{"formula": "Cd2ZnSe3 (cadmium zinc selenide)", "sg": "Cc, monoclinic", "xc": "SevenNet-0 (machine-learned potential)", "minimum optical phonon frequency ω_min at the Γ point (imaginary modes negative) [cm^-1]": 37.96}
{"formula": "Mg2Cd4ZnSe7 (magnesium cadmium zinc selenide)", "sg": "R3m, rhombohedral", "xc": "PET-MAD-S 1.6+D3(BJ) (machine-learned potential)", "minimum optical phonon frequency ω_min at the Γ point (imaginary modes negative) [cm^-1]": 21.16, "average lattice thermal conductivity at 300 K [W/m-K]": 5.161, "300 K lattice thermal conductivity (LTC) transverse to the c axis [W/m-K]": 5.543, "lattice thermal conductivity parallel to c (300 K) [W/m-K]": 4.398, "average lattice thermal conductivity of the isotopically pure crystal at 300 K [W/m-K]": 5.313}
{"formula": "rhombohedral Sb2Te3", "sg": "R-3m, rhombohedral", "case": "+2.4% shear strain between [1-100] and [11-20]", "xc": "rVV10", "minimum optical phonon frequency ω_min at the Γ point (imaginary modes negative) [cm^-1]": 44.14}
{"formula": "Cu3Ni4Ge2 (copper nickel germanide)", "sg": "P-3m1, trigonal", "xc": "r2SCAN", "minimum optical phonon frequency ω_min at the Γ point (imaginary modes negative) [cm^-1]": 84.99}
{"formula": "InTaO4 (indium tantalum oxide)", "sg": "C2/m, monoclinic", "case": "+1.5% uniaxial strain along [010]", "xc": "r2SCAN", "minimum optical phonon frequency ω_min at the Γ point (imaginary modes negative) [cm^-1]": 59.50, "mean high-frequency relative permittivity": 3.923, "zero-frequency electronic refractive index (directional average)": 1.981}
{"formula": "cubic MgO4Ti2", "xc": "GFN1-xTB (tight binding)", "minimum optical phonon frequency ω_min at the Γ point (imaginary modes negative) [cm^-1]": 71.76}
{"formula": "Al2Hf2O7 (aluminum hafnium oxide)", "sg": "C2/m, monoclinic", "xc": "HSE06", "minimum optical phonon frequency ω_min at the Γ point (imaginary modes negative) [cm^-1]": -78.61}
{"formula": "CdCu2GeSe3Te", "sg": "Cm, monoclinic", "xc": "r2SCAN", "minimum optical phonon frequency ω_min at the Γ point (imaginary modes negative) [cm^-1]": 45.57}
{"formula": "InAl3PSb3", "sg": "R3m", "case": "-2% uniaxial strain along [11-20]", "xc": "PBEsol", "minimum optical phonon frequency ω_min at the Γ point (imaginary modes negative) [cm^-1]": 37.87}
{"formula": "C4SiTiV2", "sg": "P3m1, trigonal", "xc": "MACE-MPA-0 (machine-learned potential)", "minimum optical phonon frequency ω_min at the Γ point (imaginary modes negative) [cm^-1]": 94.94}
{"formula": "LaPd2Si (lanthanum palladium silicide)", "sg": "R-3m, rhombohedral", "case": "on the lattice of LaPd2Ga", "xc": "HSE06", "minimum optical phonon frequency ω_min at the Γ point (imaginary modes negative) [cm^-1]": 76.19}
{"formula": "RhCu2Al intermetallic", "sg": "P4/mmm, tetragonal", "xc": "MACE-MPA-0 (machine-learned potential)", "minimum optical phonon frequency ω_min at the Γ point (imaginary modes negative) [cm^-1]": 143.3}
{"formula": "Zr5Ru3", "sg": "P4/mmm", "xc": "r2SCAN", "minimum optical phonon frequency ω_min at the Γ point (imaginary modes negative) [cm^-1]": 62.29}
{"formula": "Hf4SnPbAs6 (hafnium tin lead arsenide)", "sg": "I-42m, tetragonal", "case": "+1.6% biaxial strain in the (100) plane", "xc": "SevenNet-l3i5 (machine-learned potential)", "minimum optical phonon frequency ω_min at the Γ point (imaginary modes negative) [cm^-1]": 29.92}
{"formula": "Zr3Cu2 intermetallic", "sg": "I4/mmm, tetragonal", "xc": "PET-OMat-S (machine-learned potential)", "minimum optical phonon frequency ω_min at the Γ point (imaginary modes negative) [cm^-1]": 107.4}
{"formula": "Ti2PtN", "sg": "R-3m", "xc": "r2SCAN", "minimum optical phonon frequency ω_min at the Γ point (imaginary modes negative) [cm^-1]": 103.1, "basal-plane resistivity due to electron-phonon scattering at 300 K [μΩ·cm]": 18.08, "c-axis resistivity due to electron-phonon scattering at 300 K [μΩ·cm]": 78.62, "dimensionless electron–phonon coupling λel-ph": 0.435, "electron mean free path (EMFP) at 300 K [nm]": 5.364}
{"formula": "Ca2Rh3Zn intermetallic", "sg": "R-3m, rhombohedral", "xc": "HSE06", "minimum optical phonon frequency ω_min at the Γ point (imaginary modes negative) [cm^-1]": 83.21}
{"formula": "Be3S2Se2Zn", "sg": "R3m, rhombohedral", "xc": "PBEsol", "minimum optical phonon frequency ω_min at the Γ point (imaginary modes negative) [cm^-1]": 58.89, "mean high-frequency relative permittivity": 6.026, "zero-frequency electronic refractive index (directional average)": 2.455, "double refraction (ne − no)": 0.018}
{"formula": "Nb8Ni3Ru", "sg": "C2/m", "case": "-3% biaxial strain in the (001) plane, other dimensions held", "xc": "PBEsol", "minimum optical phonon frequency ω_min at the Γ point (imaginary modes negative) [cm^-1]": 92.96}
{"formula": "HgZn4Se2Te3", "sg": "R3m", "case": "-1.2% uniaxial strain along [11-20]", "xc": "PBEsol", "minimum optical phonon frequency ω_min at the Γ point (imaginary modes negative) [cm^-1]": 18.47}
{"formula": "Al4AsP2Sb", "sg": "Amm2, orthorhombic", "case": "-1.5% biaxial strain in the (001) plane", "xc": "PBEsol", "minimum optical phonon frequency ω_min at the Γ point (imaginary modes negative) [cm^-1]": 48.62, "average lattice thermal conductivity at 300 K [W/m-K]": 28.83, "average lattice thermal conductivity of the isotopically pure crystal at 300 K [W/m-K]": 29.23}
{"formula": "NbMoN (niobium molybdenum nitride)", "sg": "P4/nmm, tetragonal", "xc": "PBEsol", "minimum optical phonon frequency ω_min at the Γ point (imaginary modes negative) [cm^-1]": 143.0, "basal-plane resistivity due to electron-phonon scattering at 300 K [μΩ·cm]": 9.544, "c-axis resistivity due to electron-phonon scattering at 300 K [μΩ·cm]": 41.28, "dimensionless electron–phonon coupling λel-ph": 0.449, "electron mean free path (EMFP) at 300 K [nm]": 13.06}
{"formula": "Al2As2InP", "sg": "I-4m2, tetragonal", "case": "-2% uniaxial strain along [110]", "xc": "PBEsol", "minimum optical phonon frequency ω_min at the Γ point (imaginary modes negative) [cm^-1]": 60.85, "average lattice thermal conductivity at 300 K [W/m-K]": 16.28, "300 K lattice thermal conductivity (LTC) transverse to the c axis [W/m-K]": 19.05, "average lattice thermal conductivity of the isotopically pure crystal at 300 K [W/m-K]": 16.30}
{"formula": "Na3S4Sb", "sg": "P-43m, cubic", "xc": "HSE06", "minimum optical phonon frequency ω_min at the Γ point (imaginary modes negative) [cm^-1]": 64.56}